Calculated properties

Formula, Symmetry, System, Theory, Result
Sn3Ge2SiC2, Pm, -, HSE06, theoretical energy band gap 0.00 eV
La3AlO, Cmcm, "point defect Zr_La (15-fold site), 1-in-18 replacement", r2SCAN+rVV10, substitution energy E_sub 0.40 eV